compound; space group; system; theory; remark; result
one Ru interstitial in organosilicate glass (SiCOH) with one CH3 per Si; -; charge +2, Fermi level at mid-gap, mean over cells' lowest sites; r2SCAN+rVV10 on r2SCAN geometries; "not checked against measurements; the glass is a bond-switching model"; "solution energy relative to bulk Ru 7.14 eV; solution energy relative to an isolated Ru atom 0.47 eV"
single interstitial Ta atom in a-Ta36Si14N50; -; relaxed from the largest voids, mean over sites; RPBE on r2SCAN geometries; "not checked against measurements; a learned potential made the glass; the glass settled further at some sites"; solution energy relative to bulk Ta -0.19 eV
SiOCN glass (H atomic fraction 11%, model stoichiometry Si40O40N18C10H14); -; one CO molecule, at one cell's lowest site, centred 3.05 Å from the nearest atom of the undisturbed glass, closest contact C to H 2.34 Å; PBE0-D3(BJ) on r2SCAN+rVV10 geometries; "not checked against measurements; the glass is a bond-switching model; for the intact gas, which may also react with the glass"; E_sol (vs. free gas, < 0 if bound) -0.40 eV
single interstitial Be atom in a-SiO2; -; charge +1, Fermi level at mid-gap, mean over cells' lowest sites; PBEsol on r2SCAN geometries; "not checked against measurements; a learned potential made the glass; charge or spin leaves the guest in some cells"; "solution energy relative to bulk Be 1.42 eV; solution energy relative to an isolated Be atom -2.56 eV"
carbon-doped oxide (SiCOH) with two CH3 for every three Si (amorphous Si27C18O45H54 model); -; one Xe atom, at one cell's lowest site, centred 2.69 Å from the nearest atom of the undisturbed glass, closest contact Xe to H 2.98 Å; r2SCAN on r2SCAN+rVV10 geometries; "not checked against measurements; the glass is a bond-switching model"; E_sol (vs. free gas, < 0 if bound) 0.12 eV
Ag; Fm-3m; F trapped at a vacancy, F next to 12 Ag, including the vacancy's formation, F taken from HF with release of H2; r2SCAN+rVV10 on rescaled r2SCAN geometries; not checked against measurements; solution energy without ZPE correction 1.08 eV
single interstitial Zn atom in a-LaAlO3; -; charge +1, Fermi level at mid-gap, mean over cells' lowest sites; PBEsol on r2SCAN geometries; "not checked against measurements; a learned potential made the glass"; "solution energy relative to bulk Zn 1.25 eV; solution energy relative to an isolated Zn atom -0.33 eV"
PSG with a 1:8 P:Si atomic ratio (modeled as Si32P4O74); -; one Cl2 molecule, at one cell's lowest site, centred 3.07 Å from the nearest atom of the undisturbed glass, closest contact Cl to O 3.00 Å; r2SCAN+rVV10; "not checked against measurements; the glass is a bond-switching model"; "E_sol (vs. free gas, < 0 if bound) -0.64 eV; E_sol(with ZPE) − E_sol(without ZPE) 0.02 eV"
tetragonal TiAlN2; I41/amd; Zn_i, an ordered alloy; PBEsol on r2SCAN geometries; not checked against measurements; solution energy of Zn relative to bulk Zn 9.30 eV
an extra Zn atom in hydrogenated amorphous silicon nitride (SiN:H) with 20% H; -; charge +1, Fermi level at mid-gap, mean over cells' lowest sites; PBEsol on r2SCAN geometries; "not checked against measurements; the glass is a bond-switching model; the guest binds to a flaw of the glass in some cells"; "solution energy relative to bulk Zn 2.05 eV; solution energy relative to an isolated Zn atom 0.47 eV"
tetragonal dititanium nitride (Ti2N); P42/mnm; Au_Ti; r2SCAN meta-GGA; not checked against measurements; dissolution energy of Au with elemental bulk Au and Ti as reference states 4.06 eV
single interstitial Ag atom in a-Ru80P20; -; relaxed from the largest voids, mean over sites; RPBE on r2SCAN geometries; "not checked against measurements; a learned potential made the glass"; "solution energy relative to bulk Ag 1.71 eV; solution energy at the easiest hop's saddle against bulk Ag 3.32 eV"
sp²-bonded amorphous BN; -; one H2 molecule, at one cell's lowest site, centred 2.99 Å from the nearest atom of the undisturbed glass, closest contact H to N 2.99 Å; r2SCAN+rVV10; "not checked against measurements; the glass is a bond-switching model; for the intact gas, which may also react with the glass"; "E_sol (vs. free gas, < 0 if bound) -0.18 eV; E_sol(with ZPE) − E_sol(without ZPE) 0.06 eV"
single interstitial Mo atom in a-Zr2Al2O7; -; charge +1, Fermi level at mid-gap, mean over cells' lowest sites; r2SCAN meta-GGA; "not checked against measurements; a learned potential made the glass"; "solution energy relative to bulk Mo 2.45 eV; solution energy relative to an isolated Mo atom -3.17 eV"
ZrN; Fm-3m; Ag on N's site, rich limits set by the pure elements or spontaneous vacancies, ignoring other compounds; PBEsol on r2SCAN geometries; not checked against measurements; "Ag impurity formation energy in the Zr-rich limit, referenced to bulk Ag 4.66 eV; Ag impurity formation energy in the N-rich limit, referenced to bulk Ag 7.63 eV"
single interstitial Ru atom in a-Ta3N5; -; charge +3, Fermi level at mid-gap, mean over cells' lowest sites; r2SCAN+rVV10 on r2SCAN geometries; "not checked against measurements; a learned potential made the glass; the glass settled further in some cells"; "solution energy relative to bulk Ru -0.42 eV; solution energy relative to an isolated Ru atom -7.09 eV"
TiSi2; Cmcm; interstitial F, most stable site, F taken from HF with release of H2; r2SCAN+rVV10 on rescaled r2SCAN geometries; not checked against measurements; "solution energy without ZPE correction 3.13 eV; ZPE-corrected solution energy (ZPE from r2SCAN) 3.09 eV"
Ti5Si3; P63/mcm; W on Si's site; r2SCAN meta-GGA; not checked against measurements; dissolution energy of W with elemental bulk W and Si as reference states 3.50 eV
interstitial Ru atom in sp²-bonded a-BN; -; charge +2, Fermi level at mid-gap, mean over cells' lowest sites; r2SCAN meta-GGA; "not checked against measurements; the glass is a bond-switching model; the glass settled further in some cells"; "solution energy relative to bulk Ru 4.02 eV; solution energy relative to an isolated Ru atom -2.25 eV"
tetragonal titanium aluminide (TiAl); P4/mmm; bound S–vacancy pair, with the vacancy on the Ti site,, S next to 4 Ti and 8 Al, including the vacancy's formation, S taken from S2 gas, removed Ti referred to the pure element; r2SCAN+rVV10 on rescaled r2SCAN geometries; "not checked against measurements; run without spin, though r2SCAN would give the crystal moments"; "solution energy without ZPE correction -0.51 eV; ZPE-corrected solution energy (ZPE from r2SCAN) -0.50 eV"
interstitial Mo in OSG (SiCOH) (a quarter of bridging linkages CH2); -; charge 0, mean over cells' lowest sites; r2SCAN+rVV10 on r2SCAN geometries; "not checked against measurements; the glass is a bond-switching model"; "solution energy relative to bulk Mo 4.68 eV; solution energy relative to an isolated Mo atom -1.31 eV"
hexagonal tungsten carbide (WC); P-6m2; Si_C, rich limits set by the pure elements or spontaneous vacancies, ignoring other compounds; r2SCAN meta-GGA; not checked against measurements; "Si impurity formation energy in the W-rich limit, referenced to bulk Si 3.20 eV; Si impurity formation energy in the C-rich limit, referenced to bulk Si 3.66 eV"
cubic scandium trialuminide (Al3Sc); Pm-3m; Ru_Sc, rich limits set by the pure elements or spontaneous vacancies, ignoring other compounds; optB86b-vdW on r2SCAN geometries; not checked against measurements; "Ru impurity formation energy in the Al-rich limit, referenced to bulk Ru -0.27 eV; Ru impurity formation energy in the Sc-rich limit, referenced to bulk Ru 1.64 eV"
glassy HfSiO4; -; one H2O molecule, at one cell's lowest site, centred 2.44 Å from the nearest atom of the undisturbed glass, closest contact H to O 1.57 Å; r2SCAN+rVV10; "not checked against measurements; a learned potential made the glass; bonds of the glass change; for the intact gas, which may also react with the glass"; "E_sol (vs. free gas, < 0 if bound) -1.37 eV; E_sol(with ZPE) − E_sol(without ZPE) 0.11 eV"
an extra In atom in amorphous Al2O3; -; charge +3, Fermi level at mid-gap, mean over cells' lowest sites; DD-PBE0 on r2SCAN geometries; "not checked against measurements; a learned potential made the glass"; solution energy relative to an isolated In atom -1.37 eV
an extra Tl atom in amorphous SiO2; -; charge +3, Fermi level at mid-gap, mean over cells' lowest sites; r2SCAN meta-GGA; "not checked against measurements; a learned potential made the glass"; "solution energy relative to bulk Tl 9.05 eV; solution energy relative to an isolated Tl atom 6.96 eV"
single interstitial Ag atom in a-TaC; -; relaxed from the largest voids, mean over sites; r2SCAN meta-GGA; "not checked against measurements; a learned potential made the glass; the glass settled further at some sites"; solution energy relative to bulk Ag 1.04 eV
hydrogenated amorphous silicon carbonitride (a-SiCN:H, 39 at.% H, Si36N22C28H54 cell); -; one triplet O2 molecule, at one cell's lowest site, centred 2.89 Å from the nearest atom of the undisturbed glass, closest contact O to H 2.73 Å; r2SCAN on r2SCAN+rVV10 geometries; "not checked against measurements; the glass is a bond-switching model; the search can miss sites where the gas takes an electron or reacts"; E_sol (vs. free gas, < 0 if bound) -0.10 eV
interstitial Ba in OSG (SiCOH) (a quarter of bridging linkages CH2); -; charge +1, Fermi level at mid-gap, mean over cells' lowest sites; PBEsol on r2SCAN geometries; "not checked against measurements; the glass is a bond-switching model"; "solution energy relative to bulk Ba -0.26 eV; solution energy relative to an isolated Ba atom -2.38 eV"
interstitial Sn in a-SiN:H with 20 at.% H; -; charge +1, Fermi level at mid-gap, mean over cells' lowest sites; PBEsol on r2SCAN geometries; "not checked against measurements; the glass is a bond-switching model; the guest binds to a flaw of the glass in some cells"; "solution energy relative to bulk Sn 2.26 eV; solution energy relative to an isolated Sn atom -1.31 eV"
single interstitial Bi atom in a-Si3N4; -; charge -1, Fermi level at mid-gap, mean over cells' lowest sites; HSE06 on r2SCAN geometries; "not checked against measurements; a learned potential made the glass; the guest binds to a flaw of the glass in some cells"; solution energy relative to an isolated Bi atom 2.09 eV
single interstitial Sb atom in a-Al2O3; -; charge +2, Fermi level at mid-gap, mean over cells' lowest sites; DD-PBE0 on r2SCAN geometries; "not checked against measurements; a learned potential made the glass"; solution energy relative to an isolated Sb atom 0.10 eV